## peracetic acid oxidation of the Si-H bond of SiH(OH)<sub>2</sub>-H in water, 3 further explicit waters, etchant at 1 mol/L, multistep oxidation
r2SCAN-D4/SMD//B3LYP-D4 results
remark: this method missed its lab check; the change with temperature is unreliable
log10 of the Eyring rate constant per bond (s⁻¹) at 80 °C and 1 M etchant: 3.3

## V_O–2H complex near the Al<sub>2</sub>O<sub>3</sub>/GaN(0001) interface, 4.8 Å into the amorphous Al2O3 from interface 1, the Ga face, (0001), of GaN against Al2O3
HSE06 results
remark: one site in one model
net spin magnetic moment in charge state +2: 0.00 μB

## HfO<sub>2</sub>/SiO<sub>2</sub>/Si<sub>0.5</sub>Ge<sub>0.5</sub>(001) (channel strained to Si), O atom (bonded to 2 Si at 1.61 to 1.65 Å with an angle of 148°; 2.2 Å from the defect's centre; 1.1 Å into the amorphous SiO2 from the Si0.5Ge0.5/SiO2 interface at the channel's upper face) at an O vacancy (charge 0; 0.1 Å into the amorphous SiO2 from the Si0.5Ge0.5/SiO2 interface at the channel's upper face) in a stack
HSE06 ΔSCF results
remark: atoms' shifts narrowly missed their lab check; one small model of the interface; the alloy is an ordered stand-in
ΔBE (O 1s, same atom, with defect minus without): -0.09 eV

## F-terminated bixbyite Y<sub>2</sub>O<sub>3</sub>(111) (3.1 F nm⁻²), reaction Y(OCH3)2* + F* + CH3OH(g) → Y(OCH3)3* + HF(g) at a top Y atom (originally bonded to 3 O and 3 F), 1.94 nm² cell
rev-vdW-DF2//r2SCAN+rVV10 results
remark: not checked against measurements
energy of reaction for ligand uptake: 0.53 eV

## the reaction MoCl4* → MoCl3* + Cl* on Si-terminated Mo3Si(110) precovered with 7.4 Cl per nm², 1.35 nm² cell
rev-vdW-DF2 results
remark: this method missed its lab check on clean surfaces' barriers; the layer rearranges into a higher form than its reference, and a lower one may exist; any barrier to entering the layer is left out
energy of the activated complex relative to the reactant in the gas phase: -0.41 eV

## Ni<sub>2</sub>Al<sub>3</sub> in P-3m1, No. 164, vacancy-mediated migration of Mn, on Ni's site, paired with a vacancy of Ni, rich limits set by the pure elements or spontaneous vacancies, ignoring other compounds
PBEsol on r2SCAN geometries results
remark: the same calculation in r2SCAN missed its lab check; the whole cell distorts, so it may depend on the cell's size; diffusion in real samples may be far faster
activation energy for diffusion including vacancy formation in the nickel-rich limit: 4.35 eV
activation energy for diffusion including vacancy formation in the aluminum-rich limit: 2.80 eV

## ordered Ga<sub>0.5</sub>Al<sub>0.5</sub>Sb in P-4m2, No. 115, point defect Ru<sub>Al</sub>, an ordered alloy
HSE06 results
remark: spin-orbit coupling matters here, and is left out; less sure for a partly filled d or f shell
E(+/0) - E<sub>VBM</sub>: 0.43 eV
E<sub>CBM</sub> - E(+/0): 0.67 eV
E(0/−) - E<sub>VBM</sub>: 0.75 eV
E<sub>CBM</sub> - E(0/−): 0.34 eV

## AlN in the NaCl (B1) structure containing 4.17% strontium and 4.17% germanium on the metal sites, stress-free, one quasi-random Al44Sr2Ge2N48 cell
HSE06 on r2SCAN+rVV10 geometries results
remark: not checked against measurements
VBO vs. wurtzite phase, anion-site alignment: 0.38 eV
conduction band edge position relative to the wurtzite conduction band edge, aligned at the anions: -0.05 eV

## amorphous In-Ga-O with In:Ga = 1:2, In atom (bonded to 5 O; 3.96 Å from the defect) at an O vacancy holding one H (charge -1; as H on metal; the missing O was bonded to 2 In and 1 Ga; nearest metals Ga at 1.6 Å, In at 2.4 Å, In at 2.5 Å, Ga at 3.2 Å and Ga at 3.4 Å)
r2SCAN results
remark: not checked against measurements; a learned potential made the glass; metals trap two of the electrons, and in HSE06 such forms are almost never as stable as charge +1; includes a lasting rearrangement of the glass; without the cell's charged background, about 0.2 eV higher per unit of positive charge; with the core hole its sign may differ
initial-state In 1s binding energy relative to the average for indium in the defect-free film: 0.34 eV
In 1s BE shift (initial state only, same atom, defective minus pristine): -0.05 eV

## amorphous HfO<sub>2</sub> with 6.7 OH groups per square nanometer, reaction O-Hf(NEtMe)3* + H2O → O-Hf(NEtMe)2(OH)* + HNEtMe (co-reactant's ligand exchange; following O-H* + Hf(NEtMe)4 → O-Hf(NEtMe)3* + HNEtMe; the grafted Hf is bonded to two O and one OH of the surface), 1.19 nm² cell
HSE06-D3(BJ)//r2SCAN+rVV10 results
remark: not checked against measurements; one patch of a glass that a learned potential made; the reference surface relaxed to a lower form
E<sub>ads</sub> of the unreacted molecule (negative = bound): -0.72 eV
reaction energy with both reactants and products at infinite separation: -0.45 eV
energy of the separated products relative to the separated reactants, at the best site found: -0.54 eV
product-complex energy relative to the separated reactants (products adsorbed, not yet desorbed): -1.08 eV
desorption energy of the volatile product: 0.63 eV

## crystalline InAlP<sub>2</sub> (P-4m2) with 3.4×10²⁰ cm⁻³ of Sn impurities at 3.12% Al-site occupancy, ordered alloy, periodic array of neutral dopants, at the undoped r2SCAN lattice, no spin-orbit coupling
LAK on r2SCAN geometries results
remark: not checked against measurements; one dopant per cell can't show mixed charge states
number of itinerant carriers in the host bands per dopant: 0.00

## Ga replacing Si near the interface of Si<sub>3</sub>N<sub>4</sub> on the polar Al<sub>0.25</sub>Ga<sub>0.75</sub>N surfaces, 0.8 Å into the amorphous Si3N4 from interface 2, the N face, (000-1), of Al0.25Ga0.75N against Si3N4, at a site bonded to 4 N
TASK results
remark: one site in one model; one charge is only metastable; the glass itself may hold the carrier; the same calculation in HSE06 missed its lab check
E(0/-1) − E<sub>V</sub>, with E<sub>V</sub> of Al<sub>0.25</sub>Ga<sub>0.75</sub>N: 0.57 eV

## Mo3Al in Pm-3n, Ar trapped at a vacancy of Mo
r2SCAN+rVV10 on rescaled r2SCAN geometries results
remark: not checked against measurements
log₁₀ c<sub>v</sub> for 50% Ar trapping at 100 °C (c<sub>v</sub> in vacancies per host atom): -92.4
log₁₀ c<sub>v</sub> for 50% Ar trapping at 400 °C (c<sub>v</sub> in vacancies per host atom): -51.7
log₁₀ c<sub>v</sub> for 50% Ar trapping at 800 °C (c<sub>v</sub> in vacancies per host atom): -32.9

## amorphous In-Zn oxide (In:Zn = 2:1), H atom (neighbours In at 1.97 Å (which has 5 O), In at 2.07 Å (4 O), In at 2.24 Å (3 O); nearest O at 2.53 and 2.64 Å) at an O vacancy holding one H (charge -1; as H on metal; the missing O was bonded to 3 In; nearest metals In at 1.7 Å, In at 2.3 Å, In at 2.5 Å, In at 3.0 Å and In at 3.0 Å)
HSE06 on r2SCAN geometries results
remark: such values missed their lab check, which had only other elements; a learned potential made the glass; the structure isn't a minimum in HSE06; it may ionize in a larger cell; metals trap two of the electrons, and in HSE06 such forms are almost never as stable as charge +1; the sign means little, as η is near 1
nuclear quadrupole coupling constant C_Q of ²H: 0.027 MHz
electric field gradient asymmetry parameter: 0.94

## reaction Ir(C2H4)2(Cp)* → Ir(C2H4)2* + (Cp)* on Ir(211) precovered with 7.7 NH per nm², 1.82 nm² cell
harmonic transition-state theory on optB88-vdW//rev-vdW-DF2 results
remark: the same calculation in rev-vdW-DF2 missed its lab check on clean surfaces' barriers; an adsorbate's ring lies on the surface, and has nearly left its metal; may be too fast, as any rise to the separated fragments isn't counted
log10(k<sub>1</sub>/s⁻¹), forward step, T = 200 °C: 11.4
log10(k<sub>1</sub>/s⁻¹), forward step, T = 300 °C: 11.7
log10(k<sub>1</sub>/s⁻¹), forward step, T = 400 °C: 12.0

## Al(CH3CH(CH2)CH3)2(iPr-amd) adsorbed on Al/Cu-terminated η2-CuAl(001) (axes b < c < a), iPr-amd: N,N'-diisopropylacetamidinate
optB88-vdW//rev-vdW-DF2 results
remark: the same calculation in rev-vdW-DF2 missed its lab check; some starts fell apart, so it may be short-lived
adsorption energy ΔE<sub>ads</sub> (exothermic negative): -1.66 eV
formation energy taking Al(s), CH<sub>4</sub>(g), NH<sub>3</sub>(g) and H<sub>2</sub>(g) as the reference states: 8.46 eV

## IrSi in Pnma, No. 62, point defect P<sub>i</sub>, most stable site, P taken from PH3 with release of H2
PBEsol on rescaled r2SCAN geometries results
remark: not checked against measurements; the lowest interstitial has a host atom off its site, which may take a high barrier to reach; in the undisturbed crystal it would dissolve less, bind to vacancies more strongly and perhaps move faster
solution energy E<sub>sol</sub> excluding zero-point energy: 2.02 eV
solution energy including r2SCAN zero-point energy: 1.85 eV

## uncoated AlN(10-10) substrate, ordered monolayer of the carboxylic acid C7H6O2 (R-COOH → RCOO* + H*, R = phenyl, H* on a surface anion), 4.32 molecules per nm², 2 per cell
rev-vdW-DF2 results
remark: this kind of calculation missed its lab check; such changes were mostly too negative
change in work function after coating, taken as the vacuum-level step with band bending neglected: -1.30 eV

## amorphous mixed oxide of indium, gallium and zinc in the atomic proportions 4:1:1, O atom (bonded to 2 In and 1 Zn; 3.34 Å from the defect) at an O vacancy (charge +2; the missing O was bonded to 2 In and 1 Zn; nearest metals In at 2.3 Å, Zn at 2.4 Å, In at 2.6 Å, Zn at 2.9 Å and In at 3.1 Å)
r2SCAN results
remark: not checked against measurements; a learned potential made the glass; without the cell's charged background, about 0.2 eV higher per unit of positive charge; with the core hole its sign may differ
initial-state O 1s binding energy relative to the average for oxygen in the defect-free film: 0.28 eV
O 1s BE shift (initial state only, same atom, defective minus pristine): 0.30 eV

## initially bare MgO(100) with 2.8 × 10¹⁴ O cm⁻² replaced by S, reaction O(surface) + H2S(g) → S(surface) + H2O(g), 1.41 nm² cell
r2SCAN+rVV10 results
remark: not checked against measurements
average ΔE of reaction over the coverage range from zero to the present coverage: 0.33 eV
mean energy change of the reaction on going from 0.7 nm⁻² to this coverage: 0.39 eV

## MoSSe/MoSSe bilayer whose lower layer has its S side up and upper layer its S side down (Se-Mo-S then S-Mo-Se from the bottom), sliding from AbA BcB to AbA CaC, under a vertical pressure of 2 GPa, sites lettered from the bottom, anions in capitals
LDA results
remark: not checked against measurements
shear domain-wall energy per unit length in the FK model: 1.416 eV/nm
tensile domain-wall energy per unit length in the FK model: 2.263 eV/nm
domain wall width w<sub>tensile</sub> (FK model): 4.20 nm

## uncovered (110) face of molybdenum, C atom (bonded to 3 H and C; one of 2 alike) of intact adsorbed SiH3(NEt2), coverage 0.89 per nm²
RPBE ΔSCF on r2SCAN+rVV10 geometries results
remark: its lab check passed, but had no case like this; at best metastable, as a reacted form is lower; the hole is probably overscreened in this small cell; a charge-transfer final state, so the main line may lie higher
C 1s core-level binding energy (CLBE, Fermi-level reference, aligned to one measured peak): 285.32 eV

## amorphous Ga-Zn oxide (Ga:Zn = 1:1), O atom (bonded to 1 Ga and 3 Zn at 1.88 to 2.22 Å), defect-free, quenched sample 5
r2SCAN results
remark: such values missed their lab check; a learned potential made the glass; the sign means little, as η is near 1
¹⁷O C_Q: -3.51 MHz
electric field gradient asymmetry parameter: 0.91

## CH<sub>3</sub>CHOH on the (0001) surface of ruthenium precovered with 9.8 CO species per nm², 1.02 nm² cell
rev-vdW-DF2 results
remark: includes a transfer of charge that depends on the cell, and is probably overstated
q<sub>Bader</sub>(ads): 0.85 e
work-function difference between the surface with and without the adsorbate: -1.55 eV
highest harmonic vibrational frequency of the adsorbate: 3081 cm^-1

## amorphous mixed oxide of indium, gallium and zinc in the atomic proportions 1:4:1, O atom (bonded to 3 Ga; 3.61 Å from the defect) at an O vacancy holding two H (charge +2; as one H on metal and a hydroxyl; the missing O was bonded to 1 In, 1 Ga and 2 Zn; nearest metals Zn at 1.9 Å, Zn at 2.0 Å, Ga at 2.2 Å, In at 2.4 Å and Ga at 3.5 Å)
HSE06 on r2SCAN geometries results
remark: such values missed their lab check; a learned potential made the glass; the structure isn't a minimum in HSE06
¹⁷O C_Q: 5.81 MHz

## La<sub>2</sub>O<sub>3</sub> with an amorphous structure, reaction La-O + H2 → La-H + H-O of one molecule with one La-O bond, at one 2.41 Å bond picked as typical, with the attacked La bonded to 7 O, and the leaving O to 3 La at angles of 104° and 122° to the bond
r2SCAN+rVV10 results
remark: this method missed its lab check on reaction energies; a learned potential made the glass; other bonds change too; the search is unsure in glasses with a metal; the attacked bond doesn't fully break; includes a lasting rearrangement of the glass; the product is barely a minimum
ΔG<sub>r</sub> (T = 25 °C, p<sub>i</sub> = 1 bar for every gas): 1.39 eV
ΔG<sub>r</sub> (T = 400 °C, p<sub>i</sub> = 1 bar for every gas): 1.88 eV
ΔG<sub>r</sub> (T = 900 °C, p<sub>i</sub> = 1 bar for every gas): 2.54 eV

## Pd2Al3 in P-3m1, free-standing 0.44 nm thick (10-10) film, 4 atomic layers, both faces Al-terminated
PBEsol on rescaled r2SCAN geometries results
DOS at E<sub>F</sub>: 0.416 states/(eV atom)

## amorphous mixed oxide of indium, gallium and zinc in the atomic proportions 2:1:1, O atom (bonded to 3 In and 1 Ga; 2.92 Å from the defect) at interstitial H (charge -1; as H on metal; nearest metals In at 1.8 Å, Ga at 1.9 Å, Ga at 2.7 Å, Ga at 3.2 Å and In at 3.2 Å)
r2SCAN results
remark: such values missed their lab check; a learned potential made the glass; the structure isn't a minimum in HSE06; usually not the lowest form at this charge; includes a lasting rearrangement of the glass; the sign means little, as η is near 1
¹⁷O C_Q: -1.26 MHz
electric field gradient asymmetry parameter: 0.95

## WC in P-6m2, No. 187, vacancy-mediated migration of Ge, on W's site, paired with a vacancy of W
r2SCAN results
Bader charge on Ge in the most stable configuration: 1.35 e
μ(Ge) in the lowest-energy state: 0 μB
ΔV<sub>rel</sub> (ground state): 1.6 Å3
closest Ge-C contact in the lowest-energy structure: 1.87 Å

## SiH2Cl adsorbed on Co/Si-terminated CoSi(100) precovered with 13.7 Si per nm², 1.17 nm² cell
r2SCAN+rVV10//rev-vdW-DF2 results
remark: the same calculation in rev-vdW-DF2 missed its lab check on clean surfaces; the slab's lower magnetic state isn't used
formation energy taking SiH<sub>4</sub>(g), HCl(g) and H<sub>2</sub>(g) as reference states: -1.63 eV
adsorption energy penalty vs. the clean surface (positive = weaker binding): 0.91 eV

## amorphous Ga-Zn-O with Ga:Zn = 2:1, O atom (bonded to 2 Ga and 1 Zn; 2.49 Å from the defect) at interstitial H (charge -1; as a hydroxyl; nearest metals Ga at 2.4 Å, Zn at 2.6 Å, Zn at 2.7 Å, Zn at 3.1 Å and Ga at 3.2 Å)
r2SCAN results
remark: such values missed their lab check; a learned potential made the glass; metals trap two of the electrons; the sign means little, as η is near 1
¹⁷O C_Q: 5.12 MHz
electric field gradient asymmetry parameter: 0.91

## gaseous WCl5(NMe3), name: pentachloro(trimethylamine)tungsten
r2SCAN-D4//ωB97X-D3(BJ) results
remark: not checked against measurements
vertical ionisation energy (VIE): 7.72 eV
adiabatic ionization energy (AIE): 7.64 eV
electron affinity at the fixed neutral geometry: 2.65 eV
adiabatic electron affinity: 2.95 eV
VDE of the anion: 3.07 eV